Calculated properties

Calculations on gaseous RuBr2(CO)2 (name: dibromodicarbonylruthenium) with r2SCAN-D4//ωB97X-D3(BJ) (remark: not checked against measurements) yield a vertical ionization potential of 8.95 eV, an electron affinity at the fixed neutral geometry of 2.12 eV, an EA_adiab of 3.12 eV and a negative-ion vertical detachment energy of 4.22 eV.
With r²SCAN, we obtain for an O atom (bonded to 2 In, 1 Ga and 1 Zn; 2.79 Å from the defect) at an O vacancy (charge +2; the missing O was bonded to 3 In and 1 Zn; nearest metals In at 1.8 Å, Zn at 2.2 Å, In at 2.4 Å, In at 2.6 Å and Zn at 3.3 Å) in amorphous InGaZnO4 (cooled at 270 K/ps) (remark: not checked against measurements; a learned potential made the glass; includes a lasting rearrangement of the glass; without the cell's charged background, about 0.2 eV higher per unit of positive charge; with the core hole its sign may differ) an O 1s binding energy shift without final-state effects, relative to the O average in the defect-free film of 0.16 eV and an O 1s BE shift (initial state only, same atom, defective minus pristine) of 0.28 eV.
With scalar-relativistic CCSD(T), we obtain for the Li + S system (two neutral atoms in free space) (lowest electronic state found, classical scattering, repulsive part of the potential, vs. center-of-mass energy) (remark: not checked against measurements; less sure, as one determinant describes the pair poorly) a transport cross section at 1000 eV of 0.248 Å² and a transport cross section at 3000 eV of 0.0761 Å².
Calculations on ZnO (P63mc) with I on 2.78% of the O sites (1.2×10²¹ cm⁻³) (periodic array of neutral dopants, at the undoped r2SCAN lattice, no spin-orbit coupling) with LAK on r2SCAN geometries (remark: not checked against measurements) yield an E_F − E_CBM of 1.171 eV.
With rev-vdW-DF2, we obtain for the reaction CoH(PF3)4(g) + SiCl4(g) + 3/2 H2(g) → CoSi(s) + 4 PF3(g) + 4 HCl(g) (remark: this method missed its lab check, putting depositions too far uphill) a reaction energy (electronic) of 3.85 eV, a Gibbs reaction energy at 200 °C, all gases at 1 bar each of 0.16 eV, a Gibbs reaction energy at 300 °C, all gases at 1 bar each of -0.55 eV and a Gibbs reaction energy at 400 °C, all gases at 1 bar each of -1.25 eV.
With r²SCAN, we obtain for a free-standing 0.21 nm thick (110) film of RuSi in Pm-3m (1 atomic layer) (remark: magnetic here, unlike the bulk, perhaps spuriously) a largest local magnetic moment on any atom of 1.24 Bohr magnetons, a lowest signed atom-resolved magnetic moment (positive along the largest moment) of -0.05 Bohr magnetons and a sum of local magnetic moments per 2-atom cell of 1.19 Bohr magnetons.
Calculations on 1-octanethiol adsorbed on a-Si3N4 with 4.3 NH2/nm² and 4.3 NH/nm² (2.33 nm² surface unit cell) with transition-state theory on optB88-vdW//r2SCAN+rVV10 (remark: not checked against measurements; one patch of a glass that a learned potential made; the slab has a lower form) yield an activation energy of non-dissociative desorption at 250 °C (Arrhenius) of 1.14 eV, a log10 of the rate constant for non-dissociative desorption in s⁻¹ at 150 °C of 5.8, a log10 of the rate constant for non-dissociative desorption in s⁻¹ at 250 °C of 8.4, a log10 of the rate constant for non-dissociative desorption in s⁻¹ at 350 °C of 10.1 and a log10 of the rate constant for non-dissociative desorption in s⁻¹ at 450 °C of 11.3.
Calculations on [Ga(C2H8N2)(H2O)4]3+ in water (octahedral, singlet, ligand bound by 2 amine N; ligand, in any protonation state: ethylenediamine) with ωB97M-V/SMD//B3LYP-D4 with no outer waters yield an IAO charge on Ga of 1.34 e, an intrinsic atomic orbital charge on the ethylenediamine ligand of 0.67 e, an average IAO charge per water ligand of 0.25 e and an IAO charge on the most positive H of 0.455 e.
With r2SCAN+rVV10, we obtain for Hf(NEtMe)4 adsorbed on bare C54-TiSi2(001) (coverage 0.64 per nm², intact) (remark: the thin slab distorts; the surface is metastable, as it has a lower form) a surface deformation energy of 0.59 eV, an adsorbate preparation energy of 3.52 eV, an interaction energy of adsorbate and substrate frozen in their adsorbed geometries of -7.03 eV and an E_ads,nl (nonlocal dispersion part of the adsorption energy) of -1.25 eV.
Calculations on the GeF3-SnH3 + HO2⁻ reaction in aqueous solution (Ge–Sn bond oxidation, GeSn cluster model) (3 further explicit waters, etchant at 1 mol/L) with ωB97M-V/SMD//B3LYP-D4 (remark: this method missed its lab check) yield a G_rel of the reactant complex (RC) at 25 °C, with the infinitely separated reactants set to zero of 55.2 kJ mol⁻¹ and a Gibbs free energy change from the separated reactants to the product complex at 25 °C of -415.3 kJ mol⁻¹.
Calculations on the reaction Ru(C2H5)Cp(CO)2(g) + (CH3)3CNH2(g) → Ru(s) + 5 C2H4(g) + HCN(g) + 2 CO(g) with ωB97M(2) with measured sublimation enthalpies (remark: the same calculation in ωB97M-V missed its lab check) yield a ΔH(298 K) of reaction of 5.90 eV.
Calculations on the B2H6 adsorption complex on clean Ir(111) (coverage 0.98 per nm², reacted: split into B2H3 (on Ir) and 3 × H (on Ir), 4 B-H bonds opened) with RPBE (remark: the same calculation in r2SCAN+rVV10 missed its lab check) yield a reactive chemisorption energy, gas-phase reference (negative = exothermic) of -1.88 eV.
With r2SCAN+rVV10, we obtain for GaMe3 adsorbed on α-cristobalite SiO2(101) with 2.4 OSiMe3 and 2.4 OH per nm² (molecularly adsorbed at 0.61 per nm²) (remark: distant slab atoms move, so it may depend on the cell's size; one of several forms of this termination) a surface deformation energy of 0.33 eV, an adsorbate preparation energy of 0.12 eV, an interaction energy of adsorbate and substrate frozen in their adsorbed geometries of -1.13 eV and an E_ads,nl (nonlocal dispersion part of the adsorption energy) of -0.55 eV.
With r2SCAN+rVV10, we obtain for polar orthorhombic (Pca21) HfO2 with Nd on 6.25% of the cation sites and compensating vacancies on 1.56% of the O sites (stress-free, one quasi-random Hf30Nd2O63 cell, single domain, axis 1 the long one and 3 along the polarization as counted from fluorite) (remark: not checked against measurements) a C44 of 92 GPa, a C55 of 85 GPa and a C66 of 122 GPa.
With PBEsol ΔSCF on r2SCAN+rVV10 geometries, we obtain for an O atom (in C13H17HfO; bonded to C and Hf) of the adsorbed product of the step Si-H* + Hf(MeCp)2Me(OMe) → Si-Hf(MeCp)2(OMe)* + CH4 on Si(100)-(2×1):H with H–Si–Si–H dimers (surface coverage 0.85 nm⁻²) (remark: its lab check passed, but had no case like this; the product may have lower forms) an O 1s binding energy (referenced to the vacuum level of the adsorbate-free surface, calibrated to one measured line) of 536.33 eV.
Calculations on Hf2PbC (hafnium lead carbide) in P63/mmc (crystal structure from r2SCAN) with HSE06 + Boltzmann transport with a constant relaxation time (remark: the same calculation in r2SCAN missed its lab check on Hall coefficients for a constant mean free path; so anisotropic that a polycrystal's value can lie far from the mean) yield an ordinary Hall coefficient R_0 at 295 K in a weak field parallel to a (negative for electron-like carriers) of -4.33 ×10⁻¹⁰ m³/C, a low-field ordinary Hall coefficient R_H at 295 K for B ∥ c of -1.10 ×10⁻¹⁰ m³/C and an orientation-averaged normal Hall coefficient at 295 K (low field, negative for n-type conduction) of -3.25 ×10⁻¹⁰ m³/C.
With r²SCAN, we obtain for a freestanding 1.89 nm (111) film of Al3Sc (scandium trialuminide) in Pm-3m (slab of 8 atomic layers, ordered F adlayer (3.5 atoms/nm²) on the top surface, 300 K, transport along [1-21]) (remark: not checked against measurements) a ballistic conductance per unit width at E − E_F = -0.2 eV of 8.73 G₀/nm, a ballistic conductance per unit width at E − E_F = -0.1 eV of 7.93 G₀/nm, a ballistic conductance per unit width at E − E_F = +0.1 eV of 8.07 G₀/nm and a ballistic conductance per unit width at E − E_F = +0.2 eV of 8.12 G₀/nm.
With harmonic transition-state theory on RPBE//rev-vdW-DF2, we obtain for Ta(CH3)3Cl2(ads) → Ta(CH3)2Cl2(ads) + CH3(ads) on TaSi2(10-12) with Si termination (remark: the reactant is unbound in this method, so this means little) a log10 of the forward rate coefficient in s⁻¹ at 200 °C of 10.1, a log10 of the forward rate coefficient in s⁻¹ at 300 °C of 10.7 and a log10 of the forward rate coefficient in s⁻¹ at 400 °C of 11.1.
With LAK with a full core hole on r2SCAN geometries, we obtain for an O atom (neighbours Ga at 1.86 Å (which has 4 O), Ga at 1.90 Å (4 O), In at 2.14 Å (6 O)) in amorphous indium-gallium oxide (3:1 In:Ga) (defect-free, melt-quenched sample 1, broadened by 1 eV, energy scale aligned to the experimental peak of ZnO) (remark: such values missed their lab check; a learned potential made the glass) a leading-edge position of the O K-edge XAS at σ_abs = 0.25 Mb of 532.60 eV, an O K-edge XAS centroid (528–548 eV) of 538.40 eV, an O K-edge XANES peak energy (peak 1 of 3) of 535.3 eV, a photon energy of O K-edge absorption peak 2 of 3 of 539.2 eV and a position of the 3rd of 3 oxygen K-edge X-ray absorption peaks of 544.7 eV.
Calculations on the reaction C11H19O2* + H* → Hthd at a full inhibitor layer of 2,2,6,6-tetramethyl-3,5-heptanedione (enol) (bound by Hthd + OH* → C11H19O2* + H2O; 1.8 per nm²) on amorphous Al2O3 with 7.2 OH/nm² (1.11 nm² surface unit cell) with transition-state theory on HSE06-D3(BJ)//r2SCAN+rVV10 (remark: r2SCAN+rVV10 missed its lab check on layers' densities and losses; crowded by its periodic images; one patch of a glass that a learned potential made; the slab has a lower form) yield a log10 of the net rate per site in s⁻¹ at 150 °C, ignoring competing reactions of -12.8, a log10 of the net rate per site in s⁻¹ at 250 °C, ignoring competing reactions of -6.8, a log10 of the net rate per site in s⁻¹ at 350 °C, ignoring competing reactions of -2.7 and a log10 of the net rate per site in s⁻¹ at 450 °C, ignoring competing reactions of 0.2.
Calculations on the gas-phase dissociative ionization e⁻ + AlCl2(dmp) → AlCl2 + dmp⁺ (rearranged) + 2 e⁻ (dmp: 3-dimethylaminopropyl) with PBE0-D3(BJ)//ωB97X-D3(BJ) (remark: not checked against measurements) yield a minimum energy thermochemically required for the reaction at 0 K of 9.63 eV.
Calculations on a free-standing HfO2 slab (parent phase: monoclinic P21/c, orientation: (010), cation layers: 7) (zero adsorbate coverage) with HSE06 on r2SCAN+rVV10 geometries (remark: not checked against measurements; the k-mesh can miss a band edge) yield an ionization energy averaged over both surfaces of 9.10 eV, an electron affinity χ (two-surface average) of 3.61 eV and a calculated energy gap (counting any surface states) of 5.5 eV.
With rev-vdW-DF2//r2SCAN+rVV10, we obtain for the reaction HfCl4 → HfCl3* + Cl* at a full inhibitor layer of trichloro(propyl)silane (bound by Si(nPr)Cl3 → SiC3H7* + 3 Cl*; 1.3 per nm²), less one molecule per cell, on bare W(110) (1.48 nm² cell) (remark: not checked against measurements) an apparent activation energy relative to the separated reactants of -2.47 eV, an activation barrier from the adsorbed state of 0.26 eV, a transition-state energy difference between the inhibited and uninhibited surfaces (inhibited − uninhibited, each at its best site) of 0.15 eV and a ΔE_rxn (separated reactants → adsorbed products) of -2.77 eV.
With ωB97M-V//ωB97X-D3(BJ), we obtain for gaseous HOI (name: hypoiodous acid) an energy of the optimised cation relative to the vertically ionised molecule of -0.10 eV and a ΔE_relax (anion, neutral geometry → anion geometry) of -1.00 eV.